Relaxed structures from a DFT study of interstitial O near the interface of Al2O3 on GaN(0001)

They can include metastable forms and reference structures, such as a clean host or a free molecule. Learned potentials proposed many of the starting structures, and made any amorphous part.

A periodic cell (Al104Ga150H8N150O159, charge +1, net moment 1 μB), relaxed in HSE06:
571
Lattice="11.037 11.47 0 -11.92 11.47 0 -0.3313 -0.3754 23.6772" pbc="T T T"
N -3.63 5.501 0.04
N 0.8 10.074 0.031
N 0.345 21.557 0.044
N 2.514 4.008 0.063
N -0.537 4.781 0.123
N -4.524 8.568 0.148
N 8.288 13.926 0.118
N 2.07 15.477 0.076
N -1.001 16.266 0.126
N 0.325 1.688 0.198
N 4.767 6.264 0.206
N 6.972 8.525 0.172
N -7.578 9.375 0.184
N 3.911 9.356 0.187
N 6.102 11.635 0.231
N -5.381 11.67 0.238
N -0.078 13.144 0.181
N 4.296 17.743 0.161
N 1.686 7.058 0.257
N -1.437 7.828 0.288
N -2.309 10.882 0.261
N 9.152 10.883 0.289
O -4.085 16.95 0.308
N 1.231 18.535 0.255
N -1.898 19.274 0.312
Ga -4.558 15.045 0.438
Ga -8.938 10.634 0.743
Ga 2.548 10.623 0.739
Ga -6.771 12.97 0.678
Ga 4.72 12.952 0.67
Ga -9.777 13.673 0.703
Ga 1.735 13.658 0.7
Ga -1.416 14.46 0.75
Ga 6.901 15.214 0.675
Ga 3.861 15.947 0.745
Ga -1.016 3.011 0.777
Ga 4.282 4.475 0.762
Ga 1.208 5.243 0.797
Ga -1.914 6.004 0.8
Ga -4.934 6.761 0.766
Ga 3.469 7.579 0.836
Ga 0.337 8.352 0.833
Ga -5.813 9.844 0.826
Ga 5.666 9.832 0.832
Ga -0.501 11.327 0.79
Ga -3.597 12.2 0.825
Ga 0.778 16.715 0.804
Ga 3.035 19.052 0.817
Ga -0.105 19.829 0.841
Ga -0.959 22.811 0.807
Ga 6.508 6.785 0.879
Ga -2.795 9.083 0.875
Ga 8.684 9.088 0.909
Ga 7.856 12.201 0.857
Ga -2.315 17.467 0.892
N -4.162 14.796 2.262
N 2.089 2.211 2.676
N -0.992 2.977 2.726
N 4.159 4.55 2.715
N 1.167 5.287 2.739
N -1.891 6.02 2.748
N -4.962 6.806 2.726
N -8.945 10.632 2.706
N 2.544 10.63 2.705
N -0.505 11.366 2.734
N 10.948 11.379 2.745
N 4.755 12.928 2.659
N -6.756 12.954 2.671
N 1.722 13.674 2.667
N -1.278 14.425 2.702
N 6.944 15.211 2.673
N 3.862 15.978 2.708
N 0.784 16.748 2.744
N 6.495 6.876 2.802
N 3.418 7.584 2.768
N 0.344 8.335 2.768
N -2.755 9.072 2.798
N 8.721 9.101 2.828
N -5.833 9.888 2.761
N 5.637 9.89 2.765
N -3.585 12.097 2.757
N 7.847 12.17 2.782
N -2.318 17.491 2.817
N 2.991 19.052 2.753
N -0.092 19.809 2.773
N -4.908 15.567 3.049
Ga -8.513 12.41 3.347
Ga 3.017 12.406 3.345
Ga 5.191 14.702 3.331
Ga 0.334 1.702 3.366
Ga 2.448 4 3.376
Ga -0.576 4.759 3.392
Ga -3.659 5.513 3.359
Ga 4.725 6.294 3.394
Ga 1.653 7.052 3.4
Ga -1.426 7.795 3.39
Ga -4.529 8.586 3.4
Ga 6.94 8.644 3.448
Ga -7.607 9.375 3.372
Ga 3.864 9.372 3.383
Ga 0.806 10.107 3.403
Ga -2.27 10.839 3.398
Ga 9.178 10.899 3.412
Ga -5.397 11.697 3.36
Ga 6.066 11.682 3.375
Ga -0.005 13.141 3.362
Ga -2.974 13.819 3.363
Ga 8.272 13.967 3.374
Ga -6.544 14.723 3.425
Ga 2.112 15.456 3.359
Ga -0.962 16.211 3.414
Ga 4.314 17.759 3.356
Ga 1.234 18.526 3.399
Ga -1.85 19.301 3.427
Ga 0.352 21.592 3.408
Ga -4.076 17.178 3.549
N 0.336 1.702 5.321
N 2.509 3.997 5.333
N -0.555 4.759 5.343
N -3.643 5.528 5.311
N 4.748 6.304 5.341
N 1.654 7.05 5.348
N -1.423 7.814 5.341
N -4.517 8.602 5.343
N -7.613 9.37 5.322
N 3.863 9.368 5.333
N 0.784 10.11 5.347
N -2.291 10.887 5.345
N -5.404 11.676 5.31
N 6.073 11.67 5.323
N -8.509 12.415 5.306
N 2.985 12.412 5.304
N -0.085 13.165 5.319
N -3.17 13.958 5.29
N 8.288 13.951 5.327
N 5.195 14.706 5.292
N 2.096 15.461 5.318
N 4.312 17.771 5.309
N 1.221 18.523 5.345
N 0.34 21.586 5.348
N 6.959 8.622 5.38
N 9.181 10.893 5.355
N -6.341 14.705 5.355
N -0.977 16.231 5.36
N -1.853 19.299 5.366
N -4.061 17.069 5.45
Ga -4.531 15.232 5.908
Ga 3.871 15.981 5.927
Ga -0.091 -0.075 5.999
Ga 2.09 2.21 5.982
Ga -0.982 2.973 5.982
Ga 4.272 4.527 5.973
Ga 1.199 5.274 6.002
Ga -1.883 6.033 5.97
Ga -4.956 6.809 5.95
Ga 6.501 6.846 6.017
Ga -8.046 7.579 5.953
Ga 3.415 7.584 5.968
Ga 0.335 8.329 5.993
Ga -2.738 9.099 5.977
Ga 8.744 9.111 6
Ga -5.844 9.887 5.955
Ga 5.623 9.898 5.981
Ga -8.938 10.637 5.978
Ga 2.54 10.64 5.982
Ga -0.527 11.39 5.997
Ga -3.632 12.162 5.957
Ga 7.843 12.165 5.97
Ga -6.75 12.915 5.972
Ga 4.741 12.933 5.956
Ga 1.668 13.678 5.981
Ga -1.401 14.44 5.988
Ga 6.956 15.22 5.953
Ga 0.79 16.739 5.997
Ga -2.281 17.522 6.028
Ga -0.089 19.806 6.002
N 2.09 2.208 7.94
N -0.968 2.962 7.94
N -4.072 3.749 7.902
N 4.297 4.53 7.902
N -1.88 6.03 7.918
N -4.943 6.824 7.894
N 6.523 6.839 7.943
N -8.054 7.582 7.9
N 3.414 7.589 7.914
N 0.339 8.322 7.945
N -2.72 9.1 7.925
N 8.762 9.102 7.944
N -5.849 9.894 7.903
N 5.625 9.898 7.921
N -8.949 10.634 7.923
N 2.526 10.64 7.929
N -3.631 12.15 7.908
N 7.849 12.151 7.919
N -6.752 12.923 7.909
N 4.728 12.932 7.9
N 1.653 13.677 7.938
N -1.401 14.429 7.941
N -4.513 15.218 7.878
N 3.869 15.989 7.87
N -0.094 19.793 7.95
N -0.078 -0.088 7.95
N 1.205 5.271 7.968
N -0.52 11.381 7.951
N 0.778 16.738 7.964
N -2.302 17.505 7.959
Ga -2.747 2.466 8.543
Ga -6.714 6.306 8.489
Ga 4.752 6.318 8.517
Ga -4.506 8.626 8.514
Ga 6.973 8.639 8.54
Ga -7.616 9.371 8.538
Ga -3.19 13.937 8.527
Ga -6.29 14.714 8.498
Ga 5.189 14.714 8.509
Ga 2.13 15.454 8.545
Ga 0.338 1.678 8.625
Ga 2.556 3.988 8.553
Ga -0.585 4.757 8.584
Ga -3.643 5.536 8.559
Ga 1.666 7.066 8.585
Ga -1.421 7.796 8.586
Ga 3.856 9.379 8.55
Ga -10.691 10.094 8.617
Ga 0.785 10.091 8.619
Ga -2.289 10.888 8.578
Ga 9.192 10.894 8.587
Ga -5.411 11.681 8.563
Ga 6.069 11.689 8.56
Ga -8.505 12.406 8.583
Ga 2.978 12.41 8.59
Ga -0.093 13.143 8.633
Ga -1.009 16.222 8.592
Ga -4.084 17.006 8.553
Ga 1.236 18.535 8.578
Ga -1.852 19.276 8.606
N -6.699 6.32 10.412
N 4.775 6.334 10.432
N -4.495 8.673 10.446
N -6.295 14.731 10.427
N 5.187 14.73 10.435
N -2.741 2.47 10.478
N 2.595 3.984 10.509
N -3.668 5.538 10.52
N -1.414 7.759 10.537
N 6.989 8.684 10.466
N -7.627 9.377 10.478
N 3.851 9.391 10.486
N -2.266 10.892 10.528
N 9.218 10.901 10.532
N -5.44 11.728 10.515
N 6.051 11.731 10.501
N -8.528 12.397 10.532
N 2.955 12.404 10.545
N -3.18 13.936 10.461
N 2.157 15.449 10.504
N -4.112 17.012 10.518
N 0.334 1.644 10.614
N -0.607 4.752 10.556
N 1.696 7.035 10.568
N -10.68 10.027 10.579
N 0.8 10.022 10.582
N -0.096 13.107 10.631
N -1.042 16.219 10.56
N 1.256 18.507 10.559
N -1.85 19.238 10.553
Ga 1.218 5.222 11.009
Ga -4.531 15.197 11.034
Ga 0.785 16.693 10.999
Ga -1.007 2.938 11.145
Ga -4.091 3.726 11.059
Ga 4.374 4.565 11.07
Ga -4.969 6.875 11.063
Ga 6.51 6.883 11.077
Ga -7.988 7.589 11.084
Ga 3.486 7.606 11.091
Ga -2.71 9.113 11.091
Ga 8.775 9.127 11.1
Ga -5.851 9.926 11.064
Ga 5.63 9.941 11.066
Ga -1.447 14.402 11.135
Ga 3.932 16.029 11.073
Ga 2.113 2.215 11.175
Ga -8.942 10.615 11.202
Ga 2.534 10.622 11.216
Ga -3.64 12.157 11.162
Ga 7.84 12.158 11.174
Ga -6.791 13.004 11.166
Ga 4.71 12.993 11.163
Ga 1.68 13.69 11.212
Ga -1.948 6.027 11.271
Ga 0.333 8.239 11.253
Ga -11.988 11.283 11.297
Ga -0.513 11.269 11.303
Ga -2.388 17.5 11.263
Ga -0.1 19.716 11.255
H -3.588 12.142 12.703
H 7.887 12.13 12.715
O 1.092 5.015 12.838
O -4.892 7.375 12.83
O 6.589 7.413 12.84
O -4.61 14.827 12.85
O 0.677 16.508 12.829
O -7.594 7.488 12.885
O 3.899 7.55 12.888
O -2.406 8.951 12.918
O -6.155 9.974 12.879
O 5.339 10.041 12.878
O 4.386 13.352 12.95
O -7.197 13.457 12.936
O 6.871 14.835 12.881
O 4.309 16.217 12.926
O -7.128 16.276 12.912
O -2.833 20.459 12.929
O 1.824 2.422 13.007
O -1.077 3.003 13.087
O -2.441 6.128 13.134
O -0.247 10.687 13.1
O -8.919 10.825 13.084
O 2.552 10.839 13.102
O 1.402 13.943 13.056
O -1.523 14.471 13.068
O -2.886 17.627 13.123
O -0.682 22.202 13.098
O 0.22 7.834 13.155
O -0.201 19.337 13.163
Al -3.337 7.662 13.661
Al 5.154 14.748 13.75
Al -6.312 14.789 13.724
Al -3.768 19.164 13.656
Al 0.535 3.563 13.781
Al -6.181 8.361 13.801
Al 5.306 8.433 13.805
Al 0.065 15.071 13.776
Al -2.751 2.905 13.887
Al 4.065 6.109 13.896
Al 0.848 6.37 13.935
Al -7.325 10.855 13.946
Al 4.17 10.954 13.936
Al -3.2 14.354 13.862
Al 3.587 17.524 13.916
Al 0.411 17.857 13.925
Al -0.909 9.18 14.068
Al -1.337 20.695 14.067
Al 1.133 11.085 14.321
Al -10.341 11.153 14.304
Al -9.016 13.835 14.43
Al 2.369 13.861 14.559
O 2.458 6.193 14.727
O -3.245 12.792 14.749
O -4.519 8.61 14.846
O 8.22 12.812 14.771
O -0.723 16.701 14.792
O 1.989 17.666 14.766
O -0.271 5.251 14.853
Al -2.126 5.735 14.91
O 6.987 8.644 14.85
Al -2.57 17.215 14.888
O -7.232 9.393 14.978
O 4.276 9.467 14.97
O -6.38 11.928 14.976
O 5.103 11.958 15.04
O -7.783 15.043 14.963
O 3.665 15.035 15.012
O -6.39 6.841 15.055
O 5.087 6.896 15.069
O -1.855 7.618 15.101
O -2.947 15.497 15.136
O -2.255 19.107 15.09
O 0.441 0.789 15.208
O -2.512 4.03 15.178
O 0.702 9.563 15.234
O -2.04 10.227 15.207
O 9.47 10.275 15.233
O -8.853 12.197 15.189
O -0.007 12.22 15.182
O 2.613 12.209 15.233
O -5.244 14.423 15.181
O 6.205 14.454 15.238
O 0.284 21.11 15.227
O 1.421 3.127 15.311
Al -1.763 11.945 15.359
Al 9.726 12.006 15.386
O 0.875 14.611 15.374
Al -4.89 12.627 15.561
Al 6.592 12.656 15.608
O -3.939 5.95 15.686
O -4.385 17.421 15.65
Al -3.526 9.633 15.923
Al 7.989 9.653 15.936
Al -4.986 7.317 16.124
Al 6.524 7.343 16.111
Al -4.456 15.683 16.228
Al -4.017 4.231 16.289
Al 2.483 6.517 16.462
O -4.231 11.087 16.533
Al -7.413 12.3 16.471
Al 4.07 12.315 16.517
Al 1.978 17.942 16.517
Al 0.667 2.043 16.624
O 7.267 11.093 16.563
Al 0.179 13.399 16.642
Al -0.579 16.475 16.582
Al -0.11 5.168 16.65
Al -7.419 9.14 16.665
Al 4.114 9.187 16.654
Al -7.628 15.411 16.674
Al 3.911 15.415 16.738
O -1.123 1.548 16.821
O 0.775 6.667 16.804
O 2.668 8.216 16.833
O -1.584 12.853 16.85
O -8.913 8.205 16.854
Al 0.962 8.928 16.87
O -2.165 17.28 16.896
O 0.317 17.887 16.922
Al 0.551 20.605 16.881
O -1.719 5.848 16.986
Al -1.899 7.621 17.01
Al -2.274 19.074 16.991
O -3.538 8.283 17.083
O -3.916 19.752 17.069
O -5.776 12.899 17.173
O 5.725 12.912 17.229
O -8.111 13.822 17.267
O 3.375 13.827 17.305
O -6.033 15.967 17.265
O 3.198 5.199 17.387
O -6.171 8.035 17.352
O 5.374 8.086 17.355
O -0.74 8.883 17.436
O -7.507 10.746 17.446
O 5.481 15.984 17.384
O 2.798 16.671 17.425
O -1.127 20.361 17.424
O 0.138 3.658 17.496
O 4.009 10.761 17.484
O -0.503 14.981 17.506
O -3.411 15.273 17.715
O -2.967 3.837 17.773
Al -1.969 2.449 18.036
Al -4.78 11.829 18.049
Al -2.344 13.92 17.995
Al 6.699 11.807 18.082
O 1.066 12.844 18.13
O -10.4 12.912 18.152
O 1.547 9.788 18.452
O -9.929 9.871 18.475
Al -2.82 16.822 18.58
Al -2.42 5.37 18.709
O -3.435 12.656 18.728
O 8.057 12.626 18.755
Al -8.673 13.775 18.937
O -2.221 18.649 18.949
O -1.8 7.227 19.036
Al 2.839 13.776 18.987
Al -6.075 16.104 19.04
Al -6.422 7.675 19.071
Al 5.087 7.686 19.055
Al -1.213 9.276 19.117
Al -1.624 20.803 19.086
O -5.577 10.798 19.237
Al 1.096 11.395 19.18
Al -10.381 11.463 19.213
Al 5.439 16.107 19.21
O -2.803 10.112 19.332
Al -7.394 10.651 19.347
O 5.927 10.763 19.271
O -0.626 10.991 19.295
O -1.07 22.52 19.284
Al 0.317 3.493 19.363
O 2.151 3.688 19.389
Al 2.937 5.323 19.373
O 4.658 6.01 19.361
O 1.664 6.625 19.448
O -7.747 8.816 19.421
O 3.759 8.801 19.448
O 8.705 10.102 19.392
Al 4.103 10.641 19.374
Al -0.154 14.923 19.388
O 1.666 15.138 19.356
O -1.231 16.414 19.437
Al 2.475 16.78 19.375
O 4.194 17.481 19.437
O -0.926 2.226 19.476
O -0.777 4.969 19.451
O -1.385 13.656 19.506
O -4.424 16.704 19.519
O 1.223 18.113 19.466
Al -2.062 11.934 19.62
O -8.531 12.069 19.592
O 2.951 12.05 19.603
O -7.11 14.774 19.648
Al 1.487 19.917 19.646
O -3.95 5.2 19.713
Al 1.945 8.431 19.651
Al 9.428 11.987 19.694
O 4.346 14.746 19.684
Al -0.212 6.666 19.841
Al -0.648 18.129 19.786
O -4.998 8.102 19.939
Al -4.371 9.688 19.856
Al 7.133 9.655 19.882
O 6.511 8.063 19.962
O 0.116 8.485 20.091
O -0.348 19.974 20.066
O -10.35 11.19 21.139
O 1.143 11.154 21.124
O 0.533 3.635 21.303
O 3.1 5.131 21.31
O -7.511 10.625 21.321
O 3.981 10.612 21.331
O -2.6 12.065 21.344
O -5.174 13.623 21.311
O 0.064 15.098 21.321
Al -4.31 16.618 21.297
O 2.59 16.598 21.302
O 8.877 12.095 21.42
O 6.279 13.56 21.351
O 2.043 8.623 21.472
O -9.455 8.654 21.466
O 2.937 13.745 21.543
O -8.514 13.753 21.525
Al -6.695 14.435 21.496
O -3.002 15.395 21.549
O 5.353 16.242 21.532
O -1.151 17.794 21.539
O -2.527 3.851 21.589
O -0.708 6.308 21.571
O -4.239 9.759 21.625
Al 4.784 14.413 21.558
O -6.042 16.279 21.578
Al -3.888 5.129 21.655
O -3.474 6.92 21.731
O -6.663 7.646 21.742
O -1.455 9.247 21.73
O 7.261 9.712 21.654
Al -8.761 11.928 21.676
Al 2.714 11.911 21.666
Al 2.238 3.645 21.841
O 4.837 7.628 21.761
Al 0.478 9.569 21.759
Al -3.532 13.582 21.78
O -3.913 18.304 21.763
O -1.893 20.704 21.774
Al 0.029 21.059 21.773
Al -0.881 4.51 21.919
Al 6.628 8.037 21.912
Al -4.858 8.074 21.886
Al 7.889 13.604 21.913
Al 1.775 15.108 21.86
Al -1.33 16.014 21.914
Al 4.511 5.891 22.026
Al -7.826 9.007 22.005
Al 3.663 8.993 22.006
Al 4.024 17.366 21.973
Al -1.864 7.518 22.142
Al -2.708 10.467 22.118
Al 8.771 10.465 22.147
Al -2.3 18.973 22.163
H -0.423 12.738 22.839
H -0.031 1.293 22.857
H 1.355 6.718 22.916
H 5.803 11.234 22.89
H -5.688 11.256 22.896
H 0.9 18.189 22.915
N 2.659 11.973 23.645
N -3.421 13.505 23.637
N 4.805 14.337 23.649
N -6.698 14.356 23.592
N -8.835 11.993 23.654
